Simulation summary

formula & case & theory & remark & log10 of the pseudo-first-order rate constant in s⁻¹ per free site, from the gas at 1 Torr and 25 °C & log10 of the pseudo-first-order rate constant in s⁻¹ per free site, from the gas at 1 Torr and 250 °C & log10 of the pseudo-first-order rate constant in s⁻¹ per free site, from the gas at 1 Torr and 600 °C & log10 k_ads→TS (s⁻¹) at 25 °C, adsorbed state as reactant & log10 k_ads→TS (s⁻¹) at 250 °C, adsorbed state as reactant \\
\hline
Si(111) covered by 1 ML F (one per top Si atom) & etch step (*Si)3Si• + HCl(g) → (*Si)3SiCl + H(g) (the dangling bond taking Cl from HCl), lateral cell area of 1.15 nm² & transition-state theory on rev-vdW-DF2//r2SCAN+rVV10 & r2SCAN+rVV10 missed its lab check on barriers; semilocal DFT tends to lower or remove radicals' barriers & -4.2 & -0.6 & 1.5 & 1.2 & 6.1 \\